Formula	Space group	Case	Method	Remark	Result
dried amorphous SiO2, with strained, exposed Si and 1.4 free OH per nm²	-	C atom (bonded to 3 H and Si; one of 3 alike) of intact adsorbed trimethyl(pyrrolidino)silane, coverage 0.69 per nm²	r2SCAN+rVV10	one small patch, and a learned potential made the glass; the surface is metastable, as it has a lower form	interatomic distance between bonded C and H atoms 1.09 Å; interatomic distance between bonded C and Si atoms 1.86 Å; height relative to the topmost heavy atom of the surface before adsorption 1.3 Å
gaseous BCl2(OiPr)	-	name: dichloro(isopropoxy)borane	binary-encounter-Bethe (BEB) theory on Hartree-Fock orbitals with an ωB97M-V threshold	not checked against measurements	peak total electron-impact ionisation cross-section 16.2 Å²; incident electron energy at maximum ionization cross section 78 eV
rhombohedral BaTiO<sub>3</sub>	R3m	Hf dopant on a Ba site, each chemical potential set to the energy per atom of the pure element	DFT-HSE06	a hybrid suits this metal reservoir poorly; not checked against measurements	midgap formation energy -1.04 eV; lowest-formation-energy charge state at midgap 2 e; formation energy E<sub>f</sub> of the defect with charge +2 for a Fermi level at the top of the valence band -5.33 eV
wurtzite AlN with La on 8.33% of the cation sites	-	(0001) film at -2% biaxial strain, one quasi-random Al44La4N48 cell, uniform polarization reversal through the layered hexagonal structure	HSE06 on r2SCAN+rVV10 geometries	not checked against measurements	ferroelectric switching barrier 543.5 meV per formula unit
single N<sub>2</sub> molecule in an interstitial position in amorphous 2:1 In-Ga oxide	-	electron chemical potential at the CBM, N<sub>2</sub> gas reservoir	HSE06 (relaxed in HSE06)	a learned potential made the glass; not checked against measurements; without dispersion	standard deviation among sites neighboring voids of the formation energy of the defect with charge 0 0.66 eV
Ti<sub>5</sub>Si<sub>3</sub>	P6<sub>3</sub>/mcm	Ru dissolved, rich conditions defined by equilibrium with the elemental solids or by vacancy formation energies falling to zero, other intermetallic or compound phases disregarded	DFT-r2SCAN	not checked against measurements	Q<sub>int</sub> (equilibrium, Ti-rich, from the most stable site) 1.91 eV; Q<sub>int</sub> (equilibrium, Si-rich, from the most stable site) 2.91 eV
pseudomorphic Fe overlayer on clean ZrN(100)	-	1-ML overlayer	r2SCAN+rVV10	-	work function Φ 3.91 eV; nearest-neighbor distance from the first layer to substrate N 1.94 Å; mean Bader charge per first-layer atom -0.01 e; magnitude of the Hirshfeld spin moment per top-layer atom 3.38 Bohr magnetons; top-layer ε<sub>d</sub> relative to E<sub>F</sub> -1.55 eV
gas-phase abstraction CuCl + H → Cu + HCl	-	-	CCSD(T)//ωB97X-D3(BJ)	the same calculation in ωB97M-V missed its lab check on activation energies; a large T1 diagnostic; its basis overbinds saddles with such heavy atoms, so the barrier is probably too low	ΔH‡(298 K) relative to separated reactants on the doublet surface -36.2 kJ mol⁻¹
Ni dissolved interstitially in a-SiCN:H with 39% H	-	charge +2, Fermi level at the gap centre, ⟨lowest-energy site⟩ averaged over the simulation cells	r2SCAN+rVV10 on r2SCAN geometries	not checked against measurements; the glass is a bond-switching model; the glass settled further in some cells	insertion energy relative to bulk Ni 4.01 eV; solution energy referenced to the isolated Ni atom -0.83 eV
amorphous InGaZnO4	-	In atom (bonded to 5 O; 3.43 Å from the defect) at interstitial H (charge +1; as a hydroxyl; nearest metals Zn at 2.3 Å, Ga at 2.5 Å, Zn at 2.6 Å, Ga at 2.7 Å and Zn at 3.4 Å)	HSE06 on r2SCAN geometries	such values missed their lab check, which had only other elements; a learned potential made the glass	¹¹⁵In quadrupole coupling C_Q (eQV_zz/h) 328 MHz
full-Heusler ScPt<sub>2</sub>Sn	-	r²SCAN geometry	DFT-PBEsol	the lattice has imaginary phonons at 295 K in one or more functionals	average carrier speed at the Fermi level 6.81 ×10⁵ m/s
an antiparallel bilayer of boron phosphide on MoS2 midway between AbA Ba and AbA Cb stacking	-	sites lettered from the bottom, anions in capitals, strained to a common lattice	r2SCAN+rVV10	not checked against measurements	energy relative to AbA Ba stacking -5.05 meV per unit cell; d<sub>int</sub> (distance between the layers' facing atomic planes) 3.498 Å; electrostatic potential jump from the vacuum below to the vacuum above 172.0 mV
polar orthorhombic (Pca21) ZrO2 with Al on 6.25% of the cation sites and compensating vacancies on 1.56% of the O sites	-	(001) film at +2% biaxial strain, one quasi-random Zr30Al2O63 cell, uniform polarization reversal with oxygen crossing the cation planes, through Pbcm	DFT (LDA)	the same calculation in r2SCAN+rVV10 missed its lab check; the polar phase is strongly distorted; real films switch at far lower fields	E<sub>c</sub>,int from the path's maximum slope, forward direction 14.9 MV/cm; E<sub>c</sub>,int from the path's maximum slope, backward direction 16.0 MV/cm
gas-phase reaction SiCl(CH3)3 + Si(NH2)(OSiH3)3 → Si(CH3)3(NH2) + SiCl(OSiH3)3	-	second reactant: a molecular model of an amino group on oxide; surface modeled: silicon oxynitride	r2SCAN-D4//ωB97X-D3(BJ)	not checked against measurements	heat of reaction ΔH at 298 K 27.0 kJ mol⁻¹
gaseous HfCpBr	-	name: bromo(cyclopentadienyl)hafnium	r2SCAN-D4//ωB97X-D3(BJ)	a ground state's spin is unsure	electronic energy difference (triplet minus singlet) -0.04 eV
4H-SiC	-	Mn dopant on a Si site, 4H polytype, charge -1, spin 2, on the quasi-cubic site of Si, about Cs symmetry, nucleus: Si with 4 C at 1.87 to 1.90 Å, 3.05 Å from the atom with the most spin	DD-PBE0 on HSE06 geometries	the isotropic part lacks core polarization	Si-29 contact hyperfine constant -6.21 MHz; b(²⁹Si) (A∥ = a + 2b) -0.79 MHz